one niobium atom incorporated on the cobalt sublattice of CoSi2 at 1.9 Å below the Co/Si-terminated (110) face, Nb relaxes off the site / RPBE on rescaled rev-vdW-DF2 geometries (remark: the same calculation in rev-vdW-DF2 missed its lab check on pure metals) / Nb-for-Co substitutional energy E_subst (reference states: pure solid Nb, pure ferromagnetic solid Co): 1.51 eV
Si2H6 adsorbed on bare Pd(111), coverage 0.95 per nm², reacted: split into 2 × SiH (on Pd) and 4 × H (on Pd), 4 Si-H and 1 Si-Si bonds opened / r²SCAN+rVV10 / adsorption energy contribution from nonlocal vdW correlation: -0.57 eV
non-crystalline Ga-Zn oxide of metal composition Ga:Zn = 5:1, O atom (neighbours Ga at 1.87 Å (which has 5 O), Ga at 1.95 Å (6 O), Ga at 1.98 Å (5 O), Ga at 2.34 Å (4 O); 3.74 Å from the defect) at an O vacancy (charge 0; the missing O was bonded to 3 Ga; nearest metals Ga at 1.5 Å, Ga at 1.6 Å, Ga at 2.2 Å, Ga at 3.1 Å and Zn at 3.5 Å), 1 eV broadening, energy scale calibrated to ZnO's measured peak / r²SCAN with a full core hole (remark: not checked against measurements; a learned potential made the glass) / O K-edge XANES peak height (absolute cross section, peak 1 of 3): 1.34 Mb / oxygen K-edge photoabsorption cross section at peak 2 of 3: 0.81 Mb / photoabsorption cross-section σ at the 3rd of 3 O K-edge peaks: 0.44 Mb
CaF2(111), reaction CaH2* → Ca vacancy + CaH2(g) at a top Ca atom (originally bonded to 7 F), 1.52 nm² cell / rev-vdW-DF2//r²SCAN+rVV10 (remark: not checked against measurements) / desorption energy of the etching product: 5.63 eV
Sn substituting for Ga near the a-HfO2/a-InGa3Zn2O8 interface, 1.2 Å into the amorphous InGa3Zn2O8 from interface 1 / HISS (remark: one site in one model; a metastable level in HSE06; the glass itself may hold the carrier; includes a wider rearrangement of the stack; the same calculation in HSE06 missed its lab check) / trap energy E_T − E_V for the 0/-1 transition, with respect to the a-InGa3Zn2O8 valence band: 3.56 eV
cubic diamond (carbon), substitutional Ag (AgC), net spin 3 μB at charge 0 and 2 μB at charge -1 / DD-r²SCAN (remark: the spin is unsure; such values missed their lab check) / Franck–Condon energy E_FC in final charge state 0, from the ground-state geometry of initial charge state -1: 0.15 eV / Huang–Rhys S of the final charge state 0 after a vertical transition at the geometry of charge state -1: 3.9 / energy of the effective phonon mode at charge 0, 1D configuration coordinate for the 0/-1 transition: 38 meV / Franck–Condon energy E_FC in final charge state -1, from the ground-state geometry of initial charge state 0: 0.13 eV / Huang–Rhys S of the final charge state -1 after a vertical transition at the geometry of charge state 0: 3.5 / energy of the effective phonon mode at charge -1, 1D configuration coordinate for the 0/-1 transition: 36 meV
amorphous multicomponent oxide with In, Ga and Zn cations in a mole ratio of 3:2:1, Ga atom (neighbours O at 1.83, 1.88 and 1.89 Å; H at 1.64 Å; nearest metal In at 3.08 Å; 1.64 Å from the defect) at an O vacancy holding two H (charge +2; as one H on metal and a hydroxyl; the missing O was bonded to 2 In and 2 Ga; nearest metals Ga at 1.7 Å, In at 2.3 Å, In at 2.4 Å, Ga at 2.6 Å and In at 3.5 Å) / r2SCAN (remark: such values missed their lab check; a learned potential made the glass) / NQCC C_Q for Ga-71: -17.9 MHz / EFG asymmetry parameter η: 0.60
bond scission in a free ZrCl4(NH3) molecule to form ZrCl4 and NH3 / CCSD(T)//ωB97X-D3(BJ) (remark: not checked against measurements) / bond dissociation energy (BDE) at 0 K: 0.95 eV